hexagonal Ti3Sn, (0001) surface plane, d_slab = 9.4 Å by DFT (PBEsol) => density of states within about 0.2 eV of the Fermi level 1.481 states/eV per atom
Heusler AuAgZn2, (110) surface plane, d_slab = 6.6 Å by DFT (PBEsol) => density of states within about 0.2 eV of the Fermi level 0.367 states/eV per atom
monoclinic Au5Ag in C2/m, (110) surface plane, d_slab = 8.2 Å by DFT (PBE) => density of states within about 0.2 eV of the Fermi level 0.306 states/eV per atom
hcp Rh in P63/mmc, (0001) surface plane, d_slab = 10.8 Å by r2SCAN meta-GGA => density of states within about 0.2 eV of the Fermi level 1.622 states/eV per atom
orthorhombic NbPt2 in Immm, (010) surface plane, d_slab = 6.0 Å by DFT (PBEsol) => density of states within about 0.2 eV of the Fermi level 1.174 states/eV per atom
orthorhombic HfWO4 in Cmmm, (010) surface plane, d_slab = 3.5 Å by DFT (PBE) => density of states within about 0.2 eV of the Fermi level 0.484 states/eV per atom
trigonal HfZr2N3 in P-3m1, (10-10) surface plane, d_slab = 11.1 Å by r2SCAN+rVV10 => density of states within about 0.2 eV of the Fermi level 0.356 states/eV per atom
trigonal CSi3 in P3m1 by DFT-LDA => density of states within about 0.2 eV of the Fermi level 0.243 states/eV per atom, mean Fermi velocity 5.406 10⁵ m/s
trigonal Ta6C2N in P312, (11-20) surface plane, d_slab = 8.1 Å by DFT (PBE) (remark: doubtful: the cell's symmetry or starting geometry may have kept it from a lower structure) => density of states within about 0.2 eV of the Fermi level 0.725 states/eV per atom
monoclinic ordered W0.8Mo0.2 in C2/m, (110) surface plane, d_slab = 12.7 Å by r2SCAN meta-GGA => density of states within about 0.2 eV of the Fermi level 0.656 states/eV per atom
monoclinic Nb6C5, (110) surface plane, d_slab = 13.6 Å by DFT (PBE) => density of states within about 0.2 eV of the Fermi level 0.444 states/eV per atom
trigonal InGaNAs in P3m1 by DFT (PBE) => density of states within about 0.2 eV of the Fermi level 0.106 states/eV per atom